First-principles data

InGaN₂ in No. 156 / SevenNet-l3i5 (machine-learned potential) / volume 13.9 Å³/atom
Zr₃N₂ in No. 166 / PBEsol / density of states within about 0.2 eV of the Fermi level 0.535 states/eV per atom